unsupported (110) nanosheet comprising 8 cationic layers of orthorhombic Pca21-HfO2, polar axis c, with 3 × (O added as a peroxide) on each face per 36 Å² cell; r2SCAN+rVV10 (remark: not checked against measurements); surface stress along the cell's 5.04 Å edge (positive if tensile): -3.94 N/m; surface stress perpendicular to the cell's 5.04 Å edge (positive if tensile): -2.44 N/m; magnitude of the shear surface stress along the cell's 5.04 Å edge: 0.58 N/m
the reaction Ti(CH3CH(CH3)OH)(CH3CH(CH3)O)2N* → Ti(CH3CH(CH3)O)2N* + CH3CH(CH3)OH* on N/Ti-terminated TiN(100); rev-vdW-DF2; Ti-O distance in the transition state (breaking bond): 3.67 Å; magnitude of the transition state's imaginary frequency (rigid slab): 49 cm-1; net Bader charge on the adsorbate in the transition state: -0.86 e; zero-point correction to the forward barrier: -0.02 eV
reaction of H3PO4 with Si(OH)3–OSi(OH)3 (model compound for SiO2) that cleaves the Si–O linkage in aqueous solution, 3 further explicit waters, etchant at 1 mol/L, associative path; r2SCAN-D4/SMD//B3LYP-D4 (remark: this method missed its lab check); Gibbs energy of the reactant complex relative to the separated reactants (25 °C): -1.3 kJ/mol; Gibbs energy of the first intermediate relative to the separated reactants (adduct, 25 °C): 49.0 kJ/mol; Gibbs energy of the second intermediate relative to the separated reactants (adduct, 25 °C): 67.2 kJ/mol; Gibbs energy of the product complex relative to the separated reactants (25 °C): 10.6 kJ/mol
Ru(0001) (clean surface), (1-ethyl-1,4-cyclohexadiene)(ethylbenzene)ruthenium adsorbed on a full inhibitor layer of (dimethylamino)trimethylsilane (bound by SiMe3(NMe2) → SiC5H14N* + ½ H2; 1.9 per nm²), 1.57 nm² cell; optB88-vdW//r2SCAN+rVV10 (remark: not checked against measurements); molecular adsorption energy (negative if bound): -0.69 eV
bare a-InGaZnO4, surface O atom (bonded to Ga, and to C of the adsorbate; 0.3 Å below the adsorbate-free surface's top heavy atom) beside reacted CF2 (split into CF (on Ga and O) and F (on Ga and Zn)), coverage 0.86 per nm²; r2SCAN+rVV10 (remark: one small patch, and a learned potential made the glass; other products may be lower); bond length O-Ga: 2.03 Å; bond length O-C (to the adsorbate): 1.22 Å
single Mn atom on suspended graphene with a hexavacancy (one C6 ring missing) whose 6 rim atoms are each saturated with one H, where it lands, in a periodic sheet of 72 atoms; r2SCAN+rVV10; work function (on the atom's side): 4.01 eV
β-Si3N4 in P63/m, Mg on Si's site next to O on N's site, in its lowest form at each charge; DD-r2SCAN (remark: its two charges lie on unlike sites or axes; not checked against measurements); transition level above valence band (0/-1): 1.11 eV; pressure coefficient of the transition level's height above the valence band (0/-1): -3 meV/GPa; pressure coefficient of the transition level's depth below the conduction band (0/-1): 17 meV/GPa
ScCd3 in P6_3/mmc, No. 194, r2SCAN structure; HSE06 + Boltzmann transport with a constant mean free path (remark: the same calculation in r2SCAN missed its lab check; the mean Hall coefficient's sign depends on the scattering that is assumed); ordinary weak-field Hall coefficient at 295 K (negative if electron-like) (field along a): -1.66 ×10⁻¹⁰ m³/C; ordinary weak-field Hall coefficient at 295 K (negative if electron-like) (field along c): 6.66 ×10⁻¹⁰ m³/C; ordinary weak-field Hall coefficient at 295 K (negative if electron-like) (averaged over directions): 1.11 ×10⁻¹⁰ m³/C
Mo(110) (clean surface), reaction MoO2(acac)2 → C10H13MoO6* + H* (by C-H scission; MoO2(acac)2 = bis(acetylacetonato)dioxomolybdenum) at a full inhibitor layer of acetylacetone (enol) (bound by Hacac → C5H7O2* + ½ H2; 3.3 per nm²), 1.54 nm² cell; optB88-vdW//r2SCAN+rVV10 (remark: not checked against measurements; an unconfirmed saddle); transition-state energy (relative to the separated reactants): 1.21 eV; activation barrier (from the adsorbed state): 2.30 eV; shift of the transition-state energy by the inhibitor (inhibited less uninhibited surface, each at its best site): 6.94 eV
gas-phase dissociative ionization e⁻ + Zr(NEtMe) → Zr⁺ + NEtMe + 2 e⁻; ωB97M-V//ωB97X-D3(BJ) (remark: not checked against measurements; a ground state's spin is unsure; an atom's spin-orbit lowering may be too small); thermochemical threshold energy at 0 K: 9.94 eV
amorphous indium gallium zinc oxide with an atomic ratio of In:Ga:Zn = 2:2:1, O atom (bonded to 3 In and 1 Zn at 2.05 to 2.18 Å), defect-free, quenched sample 8; r2SCAN (remark: such values missed their lab check; a learned potential made the glass); quadrupole coupling C_Q of ¹⁷O: -2.21 MHz; field-gradient asymmetry η: 0.07
In2O3 (amorphous), In atom (bonded to 6 O; 3.37 Å from the defect) at interstitial H (charge +1; as a hydroxyl; nearest metals In at 2.7 Å, In at 2.7 Å, In at 2.7 Å, In at 2.8 Å and In at 2.9 Å); r2SCAN (remark: such values missed their lab check, which had only other elements; a learned potential made the glass); quadrupole coupling C_Q of ¹¹⁵In: -277 MHz; field-gradient asymmetry η: 0.67
Si(001)-2×1 with adsorbed H on all spectator sites, band of the wag of GeH2 bonded to two Si (mixed with the twist of GeH2 bonded to two Si; one mode per cell) at the reacting site before the step Cl* + H* → HCl(g) (with one atom from each of two neighbouring top atoms that aren't dimerised (GeH-Cl and GeH-H); each site atom also has an outer H), 2.4 nm² cell; r2SCAN+rVV10; harmonic wavenumber: 585 cm-1; harmonic wavenumber with D in place of H: 419 cm-1
the aqueous cleavage of the Ge-O bond of GeH3-OH by H3PO4, 3 further explicit waters, etchant at 1 mol/L, associative path; ωB97M-V/SMD//B3LYP-D4 (remark: this method missed its lab check; the change with temperature is unreliable); Gibbs energy barrier at 80 °C (largest rise from the reactants or any minimum reached first): 64.0 kJ/mol; log10 of the Eyring rate per bond in s⁻¹ (80 °C, 1 mol/L of etchant): 3.4; Gibbs energy barrier at 160 °C (largest rise from the reactants or any minimum reached first): 78.4 kJ/mol; log10 of the Eyring rate per bond in s⁻¹ (160 °C, 1 mol/L of etchant): 3.5
Os in P6_3/mmc, No. 194, freestanding 1.51 nm (0001) film, 7 atomic layers, 300 K, current along [1-100]; PBEsol + non-self-consistent spin-orbit coupling on rescaled r2SCAN geometries (remark: not checked against measurements); ballistic conductance per width: 24.9 G₀/nm; ballistic conductance per cross-sectional area: 1.28 ×10¹⁵ S/m²; ratio to the bulk's ballistic conductance per area: 1.17; ratio to the bulk's conductivity (at the same constant relaxation time): 1.01
the reaction CNH2* → NH2* + C* on Si-terminated CoSi2(111); harmonic transition-state theory on optB88-vdW//rev-vdW-DF2 (remark: the same calculation in rev-vdW-DF2 missed its lab check on barriers); log10 of the forward rate constant in s⁻¹ (200 °C): -2.4; log10 of the forward rate constant in s⁻¹ (300 °C): 0.3; log10 of the forward rate constant in s⁻¹ (400 °C): 2.2
Ga-Zn-O in the amorphous phase (Ga:Zn at. ratio 1:1), O atom (bonded to 1 Ga and 3 Zn; 3.94 Å from the defect) at interstitial H (charge +1; as a hydroxyl; nearest metals Zn at 2.3 Å, Zn at 2.4 Å, Zn at 2.5 Å, Zn at 2.8 Å and Zn at 3.2 Å); LAK on r2SCAN geometries (remark: such values missed their lab check; a learned potential made the glass); quadrupole coupling C_Q of ¹⁷O: 1.83 MHz
an O vacancy holding one H in amorphous In-Ga-Zn oxide (In:Ga:Zn = 1:3:6), charge 0, with H bonded to Zn at 1.62 Å, Zn at 1.92 Å, and 2.50 Å from the nearest O; r2SCAN (remark: a learned potential made the glass); Bader charge of H: -0.43 e
Y-substituted Pbca HfO2 (6.25% of cation sites) carrying both compensating (1.56%) and uncompensated (3.12%) vacancies on the O sublattice, stress-free, one quasi-random Hf30Y2O61 cell; HSE06 on r2SCAN+rVV10 geometries (remark: not checked against measurements); calculated band gap (counting any defect levels): 2.15 eV
In-Ga-O in the amorphous phase (In:Ga at. ratio 1:2), In atom (with a share of the trapped electrons; neighbours O at 2.07, 2.13, 2.18 and 2.37 Å; nearest metal In at 2.88 Å; 2.19 Å from the defect) at an O vacancy holding one H (charge -1; as H on metal; the missing O was bonded to 4 In; nearest metals In at 2.0 Å, In at 2.1 Å, In at 2.2 Å, In at 2.8 Å and Ga at 3.3 Å); r2SCAN ΔSCF (remark: not checked against measurements; a learned potential made the glass; metals trap two of the electrons, and in HSE06 such forms are almost never as stable as charge +1; without the cell's charged background, about 0.2 eV higher per unit of positive charge); core-level In 3d binding-energy shift (relative to its element's mean in the defect-free film): -0.43 eV
surface reaction OOH_ads → O2_ads + H_ads on single-crystal Rh(111); r2SCAN+rVV10//rev-vdW-DF2 (remark: the same calculation in rev-vdW-DF2 missed its lab check; a bond is so stretched that an adsorbate may be little more than its pieces; the barrier may be far too high, as the path may not begin at the reactant's lowest pose; only an estimate, as no saddle converged; the slab's lower magnetic state isn't used); activation barrier from the adsorbed reactant: 0.28 eV
surface step Ta(C2H5)F4* + H* ⟶ TaF4* + C2H6* on Al3Ta(110) terminated by Al; harmonic transition-state theory on r2SCAN+rVV10//rev-vdW-DF2 (remark: the same calculation in rev-vdW-DF2 missed its lab check on barriers; a lower minimum lies just before the saddle); log10 of the forward rate constant in s⁻¹ (200 °C, per site at unit coverages): 8.0; log10 of the forward rate constant in s⁻¹ (300 °C, per site at unit coverages): 8.9; log10 of the forward rate constant in s⁻¹ (400 °C, per site at unit coverages): 9.6
HfZrO4 in Pc, No. 7, lanthanum on the zirconium site, polar orthorhombic phase, Hf and Zr in alternate (001) planes, charge 0, spin 1/2, about C1 symmetry, nucleus: Hf with 7 O at 2.02 to 2.27 Å, 4.02 Å from the atom with the most spin; PBEsol on HSE06 geometries (remark: a lower, rearranged state exists); net spin on the atom (in its Voronoi cell): 0.007 electrons
cubic Y2O3 in Ia-3, No. 206, argon at an interstitial site; r2SCAN with HSE06 band edges (remark: the carriers may be the host's own; a lower state may be missing; the guest may have taken a host atom's site; a further charge may be stable); highest stable charge: 2 e
substitutional F at the O site in amorphous Ga2O3, charge -1, as a fluoride ion, with two electrons trapped near it, with F bonded to Ga at 1.98 Å, Ga at 1.98 Å; r2SCAN (remark: a learned potential made the glass); highest harmonic wavenumber of the defect's atoms, with the host held: 405 cm-1; Bader charge of that F: -0.81 e
single gas-phase pair of neutral Fe and Tl atoms, lowest electronic state found; scalar-relativistic r2SCAN; energy of the next electron configuration found above the lowest (0.35 Å apart): 0.10 eV; energy of the next electron configuration found above the lowest (0.4 Å apart): 0.65 eV; energy of the next electron configuration found above the lowest (0.9 Å apart): 0.28 eV; energy of the next electron configuration found above the lowest (1 Å apart): 0.27 eV; energy of the next electron configuration found above the lowest (1.1 Å apart): 0.97 eV; energy of the next electron configuration found above the lowest (1.2 Å apart): 0.52 eV
one zinc atom on a suspended hexagonal BN single layer with one nitrogen monovacancy; RPBE on r2SCAN+rVV10 geometries (remark: the same calculation in r2SCAN+rVV10 missed its lab check); binding energy (at its deepest site, against the free atom, positive if bound): 0.03 eV; energy relative to the free atom (at the transition state for passing through): 3.68 eV; energy relative to an adatom on the pristine sheet (at its deepest site): -0.13 eV; energy relative to an adatom on the pristine sheet (at the transition state for passing through): 3.58 eV
CaF2 in Fm-3m, Li migration by the interstitial mechanism, path: the lowest for long-range travel, charge +1; r2SCAN (remark: not checked against measurements); lowest principal value of the saddle's elastic dipole less the ground state's orientation average (positive if it expands the crystal): 1.8 eV; middle principal value of the saddle's elastic dipole less the ground state's orientation average (positive if it expands the crystal): 4.0 eV; highest principal value of the saddle's elastic dipole less the ground state's orientation average (positive if it expands the crystal): 10.7 eV
the gas-phase dissociative ionization e⁻ + In(NCO) → In + NCO⁺ + 2 e⁻; r2SCAN-D4//ωB97X-D3(BJ) (remark: not checked against measurements); thermochemical threshold energy at 0 K: 15.84 eV
the gas-phase ion-pair formation e⁻ + AlMe(iPr) → Al(iPr)⁺ + CH3⁻ + e⁻; r2SCAN-D4//ωB97X-D3(BJ) (remark: not checked against measurements); thermochemical threshold energy at 0 K: 9.15 eV
zinc blende GaN with Gd on 8.33% of the cation sites, stress-free, one quasi-random Ga44Gd4N48 cell; r2SCAN+rVV10 (remark: not checked against measurements); energy relative to the wurtzite phase: 23.8 meV per formula unit
WCl6 adsorbed on α-cristobalite SiO2(101) with 2.4 OSiMe3 and 2.4 OH per nm², coverage 0.61 per nm², intact; r2SCAN+rVV10 (remark: not checked against measurements; one of several forms of this termination); adsorption energy (negative if bound): -0.50 eV